cuprite (cuprous oxide), (Cl$_{\mathrm{O}}$–Cl$_{\mathrm{O}}$) defect complex, minimum-energy configuration at every charge state by DD-r2SCAN (remark: the supercell may bias an open shell's anisotropy; not checked against measurements) → lowest principal elastic dipole moment at charge -1 and E$_F$ = E$_v$ (positive sign: defect expands the lattice) -9.8 eV, second-largest principal value of the elastic dipole tensor P$_{ij}$ at q = -1 with the Fermi level at the valence band edge (positive sign for expansion) -5.4 eV, elastic dipole tensor, max. principal value (q = -1, E$_F$ at VBM, > 0 for expansion) -1.7 eV
magnesium on the aluminum site near the interface of a-Al$_2$O$_3$ on a-InGa$_3$Zn$_2$O$_8$, 0.0 Å from interface 1 in a-InGa$_3$Zn$_2$O$_8$, coordinated by 5 O by HISS (remark: one site in one model; involves a charge at which the stack's own anions bond to each other; the same calculation in HSE06 missed its lab check) → +1/-1 CTL referenced to the VBM of amorphous InGa$_3$Zn$_2$O$_8$ 1.45 eV
reaction Al(C2H5)(Cp)* → Al(C2H5)* + (Cp)* on Al-terminated Ni2Al3(10-11) by harmonic transition-state theory on rev-vdW-DF2 (remark: this method missed its lab check on barriers; the saddle has no imaginary mode on a rigid slab) → log10 of the site-normalized backward rate constant in s⁻¹ at unit coverages, 300 °C 7.1
reaction Ni(dmap)* → Ni* + dmap* on Al/Ni-terminated NiAl(110) precovered with 5.3 Al(CH3) per nm², 0.94 nm² cell, dmap: 1-dimethylamino-2-propoxide by harmonic transition-state theory on r2SCAN+rVV10//rev-vdW-DF2 (remark: the same calculation in rev-vdW-DF2 missed its lab check on clean surfaces' barriers; an adsorbed state may be short-lived; the saddle has no imaginary mode on a rigid slab; a lower path may have been missed; DFT didn't follow the whole path) → log10 of the site-normalized backward rate constant in s⁻¹ at unit coverages, 300 °C 1.1
IrSi [Pnma], Cl migration by the interstitial mechanism, at the highest saddle for diffusion along [010], Cl next to 3 Si and 2 Ir, host Si displaced off the lattice sites by r²SCAN → energy ħω of the lower of the two Cl modes transverse to the diffusion path (frozen lattice) 31 meV, higher vibrational energy ħω of Cl perpendicular to the migration path (host atoms fixed) 37 meV
NiCl$_2$(10$\bar{1}$4) with one added NiCl$_2$ unit, reaction Ni* + Cl* + HNMe2(g) → Ni(NMe2)* + HCl(g) at the added Ni atom (originally bonded to 4 Cl), cell area 1.44 nm² by HSE06-D3(BJ)//r2SCAN+rVV10 (remark: not checked against measurements) → ligand-uptake reaction energy 0.46 eV
HfZrO4 [P-1], interstitial Al, an ordered alloy by r²SCAN → Bader charge on Al for defect charge state q = 0 2.11 e, Bader charge on Al for defect charge state q = -1 2.06 e
β-Ga$_2$O$_3$:Mn (C2/m) with [Mn] = 3.2×10²¹ cm⁻³ (8.33% of the Ga sites), dopants: neutral and periodic, site neighbors: 6 O, lattice: undoped r2SCAN, site symmetry: m, SOC: off by r²SCAN (remark: not checked against measurements; another form is close in energy, and other methods may prefer it) → doping-induced shift of the lowest level of the split valence band edge (majority spin) -0.131 eV, spectral weight w of the lowest-lying sublevel of the majority-spin valence-band edge 14 %, doping-induced shift of the second-lowest level of the split valence band edge (majority spin) 0.000 eV, spectral weight of the second-lowest majority-spin level derived from the valence-band edge 78 %
cubic dysprosium oxide, point defect Ag$_{\mathrm{i}}$ by r²SCAN (remark: the guest may have taken a host atom's site; this charge state isn't settled) → Bader charge on Ag for defect charge state q = -2 -0.52 e
amorphous indium gallium zinc oxide with an atomic ratio of In:Ga:Zn = 1:2:1, O atom (bonded to 3 In and 1 Ga; 3.75 Å from the defect) at an O vacancy (charge +2; the missing O was bonded to 1 In, 2 Ga and 1 Zn; nearest metals In at 2.2 Å, Ga at 2.3 Å, Ga at 2.3 Å, Zn at 2.4 Å and Ga at 3.2 Å) by HSE06 on r2SCAN geometries (remark: such values missed their lab check; a learned potential made the glass; includes a lasting rearrangement of the glass; the sign means little, as η is near 1) → ¹⁷O quadrupolar coupling constant C_Q 3.01 MHz
C-type scandium oxide, (N$_{\mathrm{O}}$–H$_{\mathrm{i}}$) defect complex, charge 0, atom: N with 1 H at 1.03 Å, 4 Sc at 2.14 to 2.21 Å and 1 O at 2.76 Å, part of the defect by r2SCAN ΔSCF (remark: such values missed their lab check) → N 1s XPS chemical shift vs. N on the O site (q = -1) 1.78 eV, initial-state component of the N 1s XPS chemical shift, referenced to nitrogen substituting for oxygen in the -1 charge state 1.25 eV, core-hole screening contribution to the N 1s binding-energy shift with respect to substitutional N_O with charge -1 0.53 eV
a free-standing (111) film of 4 cation layers cut from brookite (Pbca) TiO2, indexed on a 9.2 × 5.4 × 5.1 Å cell, with 7 H2O taken up on each face per 74 Å² cell by LDA on r2SCAN+rVV10 geometries (remark: the same calculation in r2SCAN+rVV10 missed its lab check) → E$_{surf}$ (mean of both faces, relative to the crystal and free H2O at 0 K) -0.87 J/m², binding energy per adsorbed H$_2$O relative to the pristine film (negative for favorable binding) -1.313 eV
protolytic cleavage of a ligand from AlCl3 by CH3C(O)OH yielding Al(CH3C(O)O)Cl2 and HCl in the gas phase by ωB97X-D3(BJ) → entropy change of the reaction at 298 K and 1 bar -30.2 J/(mol K), ZPE contribution to the enthalpy of reaction -10.3 kJ mol⁻¹
cubic boron nitride, point defect Mn$_{\mathrm{B}}$, charge +2, spin 1, about Td symmetry, nucleus: B with 4 N at 1.55 to 1.56 Å, 5.13 Å from the atom with the most spin, mean of 12 alike by HSE (remark: in a test radical the isotropic part was over 25% off the all-electron value) → smallest-magnitude principal value of the ¹¹B hyperfine tensor 0.02 MHz, ¹¹B principal hyperfine component A$_2$ (intermediate in magnitude) 0.23 MHz, ¹¹B hyperfine tensor eigenvalue of largest magnitude 0.54 MHz, core-polarization correction to the ¹¹B Fermi-contact hyperfine coupling 0.02 MHz
2H-WS$_2$ (space group P63/mmc) with V replacing 3.12% of the W atoms (5.7×10²⁰ cm⁻³), layered bulk, neutral dopants in a periodic supercell, undoped r2SCAN+rVV10 lattice parameters, without SOC by r2SCAN on r2SCAN+rVV10 geometries (remark: the same calculation in HSE06 missed its lab check) → calculated host band gap change from the same number of free holes alone (jellium countercharge, no dopant atoms) 0.007 eV, optical effective mass m*$_{opt}$ of the dopant-free host with as many holes and a uniform neutralizing background 0.767 m0, unscreened plasma frequency ħω_p (undoped host, same hole density, compensating jellium) 1.02 eV
the reaction AlI3* → AlI2* + I* on Al/Sc-terminated Al3Sc(111) precovered with 3.0 (Cp) per nm², 2.03 nm² cell by RPBE//rev-vdW-DF2 (remark: may include a further rebuilding of the surface; any barrier to entering the layer is left out) → transition-state energy relative to the gas-phase reactant 0.33 eV
wurtzite ZnO [P63mc], Cu on Zn's site next to Li on Zn's site, charge -1, spin 1/2, about Cs symmetry, nucleus: Zn with 4 O at 1.94 to 1.99 Å, 3.13 Å from the atom with the most spin, mean of 2 alike by HSE (remark: the isotropic part lacks core polarization) → ⁶⁷Zn isotropic hyperfine interaction A$_{iso}$ -2.85 MHz, b(⁶⁷Zn) (hyperfine convention A∥ = a + 2b) -0.32 MHz
pristine surface of amorphous Al$_2$O$_3$, Cl atom (in BCl2; bonded to B) of reacted BCl3 (split into BCl2 (on Al and O) and Cl (on Al)), 0.90 nm⁻² coverage by PBEsol ΔSCF on r2SCAN+rVV10 geometries (remark: its lab check passed, but had no case like this; one small patch, and a learned potential made the glass; other products may be lower) → E$_B$(Cl 2p3/2) (adsorbate-free surface E$_{vac}$ = 0, calibrated to one experimental line) 205.19 eV
transfer of one hydrogen atom from HCOOH* to the surface, leaving HCOO*, on Ru(0001) initially covered with 1.9 Cp rings/nm², A = 1.59 nm² by harmonic transition-state theory on rev-vdW-DF2 (remark: this method missed its lab check on clean surfaces' barriers) → log10 of the forward rate coefficient in s⁻¹ at 200 °C 13.0, log10 of the forward rate coefficient in s⁻¹ at 300 °C 13.1, log10 of the forward rate coefficient in s⁻¹ at 400 °C 13.1, log10 of the site-normalized backward rate constant in s⁻¹ at unit coverages, 300 °C 0.9
TiAl (titanium aluminide) [#123], freestanding 1.83 nm thick membrane with (110) surface orientation, made, 13 atomic monolayers, Al termination top and bottom, 4-atom cell indexing by r²SCAN (remark: magnetic here, unlike the bulk, perhaps spuriously) → optimized spacing between layers 1 and 2, counted from the top surface 1.293 angstrom, optimized spacing between layers 2 and 3, counted from the top surface 1.419 angstrom, optimized spacing between layers 3 and 4, counted from the top surface 1.423 angstrom
gaseous C5F10O, name: perfluoro(3-methyl-2-butanone) by binary-encounter-Bethe (BEB) theory on G0W0 levels//ωB97X-D3(BJ) (remark: this method missed its lab check) → peak electron-impact total ionization cross section (TICS) 19.6 Å²
amorphous Ga-Zn oxide (Ga:Zn = 1:1), Ga atom (bonded to 4 O; 3.30 Å from the defect) at an O vacancy (charge +2; the missing O was bonded to 2 Ga and 1 Zn; nearest metals Ga at 1.9 Å, Zn at 2.0 Å, Ga at 2.7 Å, Ga at 3.3 Å and Zn at 3.4 Å) by r²SCAN (remark: such values missed their lab check; a learned potential made the glass) → ⁷¹Ga NMR quadrupolar coupling parameter C_Q 13.6 MHz, EFG tensor asymmetry 0.72
NH$_2$-terminated α-cristobalite SiO$_2$(101) (4.9 NH$_2$/nm²), surface N atom (bonded to 2 H and Si, and to Hf of the adsorbate; level with the adsorbate-free surface's top heavy atom) beside intact adsorbed HfCl4, 0.61 nm⁻² coverage by HSE06 ΔSCF on r2SCAN+rVV10 geometries (remark: its lab check passed, but had no case like this; one of several forms of this termination; the surface is metastable, as it has a lower form) → E$_B$(N 1s) (adsorbate-free surface E$_{vac}$ = 0, calibrated to one experimental line) 404.03 eV
nitrogen on the oxygen site near the interface of a-HfO$_2$ on a-InGa$_3$Zn$_2$O$_8$, d = 1.9 Å from interface 1 into a-HfO$_2$, first shell 3 Hf / 1 Zn by HSE (remark: one site in one model; a metastable level; this method missed its lab check) → unrelaxed trap level (0 → -1, initial-state geometry) above the valence band top of amorphous InGa$_3$Zn$_2$O$_8$ 3.40 eV, ionic relaxation energy in charge state -1 after a vertical transition from charge state 0 1.29 eV, unrelaxed trap level (-1 → 0, initial-state geometry) above the valence band top of amorphous InGa$_3$Zn$_2$O$_8$ 1.02 eV, ionic relaxation energy in charge state 0 after a vertical transition from charge state -1 1.10 eV, ΔQ (0/-1) 4.2 amu^½ Å
AlN (aluminum nitride), (Ti$_{\mathrm{Al}}$–Zn$_{\mathrm{Al}}$) defect complex, defect charge of 0 by r²SCAN → mean Bader charge per atom for 2 Al atoms lying 4.1 Å from the defect center 2.41 e, q$_{Bader}$(N) for one atom 4.4 Å from the defect center -2.41 e, mean Bader charge per atom for 2 Al atoms lying 4.4 Å from the defect center 2.41 e
TiSi$_2$ (titanium disilicide) [#70], Zr randomly substituted for Ti, 6.2 defects per 100 lattice sites, i.e. 19% of the Ti sublattice by LDA on PBEsol geometries → DOS at E$_F$ 0.38 states/(eV atom)
monoclinic HfO2 [P21/c], Nb on Hf's site, charge +1 by r2SCAN + T-matrix (remark: not checked against measurements; the defect's scattering is probably a little low; a charged defect's resonance can depend on the cell's size; the host's anharmonic force constants fit less well than usual) → lowest resonance frequency of phonon scattering from scattering phase shifts, sharp and broad resonances alike 6.4 THz
NiSi2 [Fm-3m], Sn on Ni's site by optB86b-vdW on r2SCAN geometries (remark: not checked against measurements) → defect formation energy of dissolved Sn, chemical potentials fixed by bulk Sn and bulk Ni 4.97 eV
amorphous indium gallium zinc oxide with an atomic ratio of In:Ga:Zn = 5:1:6, O atom (bonded to 2 In and 2 Zn; 3.63 Å from the defect) at an O vacancy with one H 3.3 Å away (charge -1; as H on metal; the missing O was bonded to 2 In and 2 Zn; the metals nearest to the vacant site are In at 1.6 Å, Zn at 1.8 Å, Zn at 2.0 Å, Zn at 2.3 Å and Zn at 3.6 Å) by r²SCAN (remark: not checked against measurements; a learned potential made the glass; it may ionize in a larger cell; metals trap two of the electrons, and in HSE06 such forms are almost never as stable as charge +1; without the cell's charged background, about 0.2 eV higher per unit of positive charge; with the core hole its sign may differ) → initial-state oxygen 1s core-electron binding energy minus its mean value in the film without defects -0.17 eV, defect-induced initial-state shift in the O 1s binding energy of the same atom -0.13 eV
Al8Mo3 [C2/m], off-center Cl on Al's site, the 4i Al site whose nearest neighbor is Al at 2.65 Å, cell with β = 101° by r2SCAN + defect scattering theory (remark: not checked against measurements; only the initial slope, as a whole at.% may add far less; may not be converged with the cell's size) → Δρ$_0$,avg/c in the dilute limit 14700 μΩ cm per at.%, dilute-limit defect resistivity per at.% for current along a 11000 μΩ cm per at.%, dilute-limit defect resistivity per at.% for current along b 21700 μΩ cm per at.%, specific residual resistivity along the c axis (dilute limit) 12200 μΩ cm per at.%
monoclinic ZrO2 [P21/c], Ru on Zr's site, charge +2, spin 1, about C1 symmetry, nucleus: O with 1 Ru at 2.03 Å and 3 Zr at 2.23 to 2.40 Å, 2.03 Å from the atom with the most spin by r2SCAN on HSE06 geometries (remark: the ground state is unsure) → C$_Q$(¹⁷O) -5.63 MHz, Voronoi spin population of the atom 0.090 electrons
pristine (110) surface of rutile GeO$_2$, ordered monolayer of the phosphonic acid C8H19O3P (R-PO(OH)2 → RPO3H* + H*, R = octyl, H* on a surface anion), grafting density 4.2 molecules/nm², 3 per simulation cell by optB88-vdW on rev-vdW-DF2 geometries (remark: this kind of calculation missed its lab check; sensitive to the slab's thickness; such changes were mostly too negative; not every molecule is bonded to the surface; a proton has passed between the heads, so the equation gives their average form) → coating-induced work function change Δφ from the vacuum level shift under flat-band conditions -2.41 eV